Computed values

Q: What does r2SCAN meta-GGA give for Al3NP2 in P3m1?
A: The CBM effective mass is 0.21 m0.